According to DFT-r2SCAN, AuHf<sub>4</sub>GeN<sub>2</sub> (space group P-6m2) has an unscreened Drude plasma energy of 3.78 eV, a minimum unscreened plasma energy over polarizations of 2.14 eV, a ħω of the lowest plasmon of 15.60 eV, a localised surface plasmon Q factor (−ε<sub>1</sub>/ε<sub>2</sub>) for 633 nm light of 0.26, a solar absorptance of an opaque sample of 39 % and a visible light transmittance of a 10 nm film of 25 %.
According to DFT-r2SCAN, the La-Ni-Au compound La<sub>2</sub>NiAu (space group Pmn2<sub>1</sub>) has an unscreened Drude plasma energy of 3.28 eV, a minimum unscreened plasma energy over polarizations of 2.83 eV, a ħω of the lowest plasmon of 11.35 eV, a localised surface plasmon Q factor (−ε<sub>1</sub>/ε<sub>2</sub>) for 633 nm light of 0.34, a solar absorptance of an opaque sample of 39 % and a visible light transmittance of a 10 nm film of 27 %.
According to DFT-r2SCAN, Ti4SnBiN2 (space group P-6m2) has an unscreened Drude plasma energy of 4.94 eV, a minimum unscreened plasma energy over polarizations of 3.01 eV, a ħω of the lowest plasmon of 15.51 eV, a localised surface plasmon Q factor (−ε<sub>1</sub>/ε<sub>2</sub>) for 633 nm light of 0.16, a solar absorptance of an opaque sample of 40 % and a visible light transmittance of a 10 nm film of 27 %.
According to DFT-r2SCAN, the molybdenum platinum copper nitride Mo<sub>3</sub>PtCuN (space group P2<sub>1</sub>3) has an unscreened Drude plasma energy of 1.55 eV, a solar absorptance of an opaque sample of 36 %, a visible light transmittance of a 10 nm film of 11 % and an average imaginary part of the interband relative permittivity (800–2500 nm) of 54.
According to DFT-r2SCAN, the Ti-Nb-Al compound TiNb<sub>2</sub>Al<sub>2</sub> (space group P4/mbm) has an unscreened Drude plasma energy of 3.73 eV, a minimum unscreened plasma energy over polarizations of 2.51 eV, a ħω of the lowest plasmon of 5.98 eV, a solar absorptance of an opaque sample of 48 %, a visible light transmittance of a 10 nm film of 26 % and a width of the photon-energy range with hyperbolic dispersion of 0.00 eV.
At the DFT-r2SCAN level, the yttrium magnesium platinum silicide Y<sub>3</sub>Mg<sub>3</sub>PtSi<sub>2</sub> (space group P-62m) shows an unscreened Drude plasma energy of 2.46 eV, a minimum unscreened plasma energy over polarizations of 1.84 eV, a ħω of the lowest plasmon of 14.25 eV, a solar absorptance of an opaque sample of 49 %, a visible light transmittance of a 10 nm film of 28 % and a width of the photon-energy range with hyperbolic dispersion of 0.00 eV.
According to DFT-r2SCAN, the scandium cobalt iridium silicide ScCoIrSi<sub>2</sub> (space group I-4m2) has an unscreened Drude plasma energy of 4.28 eV, a minimum unscreened plasma energy over polarizations of 3.70 eV, a ħω of the lowest plasmon of 18.80 eV, a localised surface plasmon Q factor (−ε<sub>1</sub>/ε<sub>2</sub>) for 633 nm light of 0.21, a solar absorptance of an opaque sample of 45 % and a visible light transmittance of a 10 nm film of 35 %.
At the DFT-r2SCAN level, the Ta-Ru-Ga compound TaRu<sub>5</sub>Ga<sub>4</sub> (space group P4/mmm) shows an unscreened Drude plasma energy of 5.14 eV, a minimum unscreened plasma energy over polarizations of 2.95 eV, a ħω of the lowest plasmon of 21.70 eV, a solar absorptance of an opaque sample of 46 %, a visible light transmittance of a 10 nm film of 24 % and a width of the photon-energy range with hyperbolic dispersion of 0.00 eV.